Calculated properties

Formula	Symmetry	System	Functional	Remark	Result
a-InGaZnO4 model prepared by cooling at 3 K/ps	-	Ga atom (bonded to 5 O at 1.80 to 2.19 Å), quenched, defect-free, sample ID 7	HSE06 on r²SCAN geometries	such values missed their lab check; a learned potential made the glass	quadrupole coupling C_Q of ⁷¹Ga 20.6 MHz
α-quartz SiO2	P3221	interstitial Fe, in its lowest form at each charge	HSE06	not checked against measurements	transition level above valence band (+2/+1) 3.66 eV
2H-WS2	-	vacancy–carbon defect pair (Va_W–C_S), 2H polytype, at the measured lattice, charge 0, atom: C with 3 S at 1.79 to 1.81 Å and 2 W at 2.21 to 2.62 Å, part of the defect	PBEsol ΔSCF on r²SCAN geometries	such values missed their lab check	core-level C 1s binding-energy shift (relative to C on S's site at charge -2) 4.77 eV
β-Si3N4(0001) with 6.0 × 10¹⁴ NH2/cm² and 6.0 × 10¹⁴ NH/cm²	-	etch step (*N)2(*NH)SnF + HF(g) → (*N)2SnF2···*NH2 (HF adding across the Sn-N back bond (to *NH); Sn in place of the reacting Si atom), simulation box with 1.50 nm² in-plane area	HSE06-D3(BJ)//r²SCAN+rVV10 with a ωB97M-V cluster correction	not checked against measurements	adsorption energy before reaction (negative if bound) -0.74 eV; reaction energy (from the separated reactants to the product) -1.13 eV
a-HfO2 with an OH site density of 6.7 sites/nm²	-	reaction O-H* + Ru(tmm)(CO)3 → O-Ru(CO)3(tmm·H)* (Ru(tmm)(CO)3 = tricarbonyl(trimethylenemethane)ruthenium) at a full inhibitor layer of aniline (bound by aniline + OH* → C6H6N* + H2O; 4.2 per nm²), 10 Pa gas pressure, 1.19 nm² cell	transition-state theory on optB88-vdW//r²SCAN+rVV10	not checked against measurements; from a constrained structure, not a true saddle; one patch of a glass that a learned potential made; the final products' energy is unknown; with estimated vibrations	log10 of the net rate per site in s⁻¹, ignoring competing reactions (150 °C) -47.8; log10 of the net rate per site in s⁻¹, ignoring competing reactions (250 °C) -39.0; log10 of the net rate per site in s⁻¹, ignoring competing reactions (350 °C) -33.0
a-SiCN:H with 39 at.% H (modeled as Si36N22C28H54)	-	one Ne atom, transition-state geometry, one cell's bottleneck, ring composition 13 Si, 10 C, 3 N, center 2 Å from the nearest unperturbed host atom, shortest guest–host distance 2.12 Å (Ne–H)	r²SCAN+rVV10	the glass is a bond-switching model	harmonic wavenumber of the guest with the glass held still (highest mode) 200 cm-1; harmonic wavenumber of the guest with the glass held still (2nd highest mode) 130 cm-1
clean (100) surface of silicon with p(2×2) ordering of buckled dimers	-	Cl atom (bonded to Si of the surface) of reacted SiMe2Cl2 (split into C2H6ClSi (on Si) and Cl (on Si)), at a coverage of 0.85/nm²	HSE06 ΔSCF on r²SCAN+rVV10 geometries	its lab check passed, but had no case like this; other products may be lower	core-level Cl 2p3/2 binding energy (from the vacuum level of the adsorbate-free surface, calibrated to one measured line) 204.05 eV
Hf0.5Zr0.5O2 (polar orthorhombic, Pca2_1) co-doped with Y on 6.25% and Ge on 3.12% of cation sites, with charge-compensating vacancies on 1.56% of the O sublattice	-	mechanically free, single Zr15Hf14Y2GeO63 SQS, monodomain, long axis as 1, polarization as 3, sign of P taken from the fluorite reference	r2SCAN	not checked against measurements	elastic constant C44 74 GPa; elastic constant C55 67 GPa; elastic constant C66 106 GPa
gaseous ZnMe(NC4H8)⁻	-	doublet, anion of: methyl(pyrrolidino)zinc	ωB97X-D3(BJ)	the ion is at best metastable	Zn-C distance (center to ligand) 2.031 Å; Zn-N distance 1.926 Å; C-Zn-N angle 123 degrees
bare Ru(0001)	-	band of the up-and-down vibration of H bonded to three Ru (one mode per cell) at the reacting site before the step Br* + H* → HBr (earlier: HBr dissociates at a bond to H), 1.0 nm² cell	rev-vdW-DF2	such values missed their lab check in r2SCAN+rVV10	harmonic wavenumber 1117 cm-1
CeO2	Fm-3m, cubic	fluorite structure, (001)[110] shear, other stress components relaxed	RPBE	-	true shear stress (at 1.4% shear strain) 0.56 GPa; true shear stress (at 3.5% shear strain) 1.40 GPa; true shear stress (at 7% shear strain) 2.73 GPa; true shear stress (at 10.5% shear strain) 3.96 GPa; true shear stress (at 14% shear strain) 5.01 GPa; true shear stress (at 17.5% shear strain) 5.85 GPa
a free-standing (010) film of 6 cation layers cut from polar orthorhombic (Pca21) ZrO2	-	polar axis c, with 1 × (O added as a peroxide) on each face per 27 Å² cell	r²SCAN+rVV10	not checked against measurements; rough	energy of a triplet state above the singlet 3.9 eV